Calculated properties

[DFT-r2SCAN] AuCa₄Pd₂ [R3̄m]: unit-cell parameter a = 5.005 Å, lattice parameter c = 24.49 Å